{"compound": "bare TiSi2 (001) substrate (C54 phase)", "system": "surface Ti atom (bonded to 8 Si, and to C of the adsorbate; 0.1 Å above the adsorbate-free surface's top heavy atom) beside intact adsorbed MgCp2, at a coverage of 0.64/nm²", "method": "PBEsol ΔSCF on r2SCAN+rVV10 geometries", "remark": "its lab check passed, but had no case like this; the thin slab distorts; the surface is metastable, as it has a lower form; partly dissociated, with a bond stretched by over 18%; its calibration, in a metal, may not carry over", "core-level Ti 2p3/2 binding energy (from the Fermi level, calibrated to one measured line) [eV]": 454.03}
{"compound": "bare TiN (100) substrate", "system": "surface Ti atom (bonded to 5 N, and to N of the adsorbate; 0.1 Å below the adsorbate-free surface's top heavy atom) beside intact adsorbed imidazole, at a coverage of 0.86/nm²", "method": "r2SCAN ΔSCF on r2SCAN+rVV10 geometries", "remark": "its lab check passed, but had no case like this; its calibration, in a metal, may not carry over; the hole is probably overscreened in this small cell", "core-level Ti 2p3/2 binding energy (from the Fermi level, calibrated to one measured line) [eV]": 454.89}